First-principles data

Crystal  Case  Functional  Remark  ΔE vs. rutile [meV per formula unit]
TiO2 (anatase, 8 f.u. cell, 1 Sn in place of Ti)  stress-free  HSE06 on r2SCAN+rVV10 geometries  the same calculation in r2SCAN+rVV10 missed its lab check; these methods wrongly put other TiO2 phases below rutile  -59.7
anatase TiO2 with 1 Zn for Ti and 1 O vacancy in 12 formula units  lowest arrangement found, stress-free  DFT (LDA)  the same calculation in r2SCAN+rVV10 missed its lab check; these methods wrongly put other TiO2 phases below rutile  -9.2
Ti-site-substituted TiO2 of α-PbO2 type containing 1 Hf per 16-formula-unit cell  stress-free  DFT-PBEsol  the same calculation in r2SCAN+rVV10 missed its lab check; these methods wrongly put other TiO2 phases below rutile; the α-PbO2-type cell's phonons weren't tested  -29.3
TiO2 (anatase, 8 f.u.) with Ti partially replaced by 2 Ga and 1 Mo  lowest arrangement found, stress-free  DFT (LDA)  the same calculation in r2SCAN+rVV10 missed its lab check; these methods wrongly put other TiO2 phases below rutile  13.2
α-PbO2-structured TiO2 with 2 Er replacing Ti and 1 vacant O site for every 8 formula units  lowest arrangement found, stress-free  HSE06 on r2SCAN+rVV10 geometries  the same calculation in r2SCAN+rVV10 missed its lab check; the α-PbO2-type cell is probably only metastable; the α-PbO2-type cell is partly reconstructed; these methods wrongly put other TiO2 phases below rutile; the α-PbO2-type cell's phonons weren't tested  -44.3
anatase TiO2 with 3 Ga for Ti and 1 interstitial Ga in 12 formula units  lowest arrangement found, stress-free  DFT (LDA)  the same calculation in r2SCAN+rVV10 missed its lab check; the rutile cell can't hold a distortion that may lower it; these methods wrongly put other TiO2 phases below rutile  -12.2
α-PbO2-type TiO2 with 1 Al for Ti and 1 V for Ti in 16 formula units  lowest arrangement found, stress-free  DFT-PBEsol  the same calculation in r2SCAN+rVV10 missed its lab check; these methods wrongly put other TiO2 phases below rutile; the α-PbO2-type cell's phonons weren't tested  -21.9
anatase TiO2 with 1 Mg for Ti and 2 F for O in 8 formula units  lowest arrangement found, stress-free  HSE06 on r2SCAN+rVV10 geometries  the same calculation in r2SCAN+rVV10 missed its lab check; these methods wrongly put other TiO2 phases below rutile  -20.7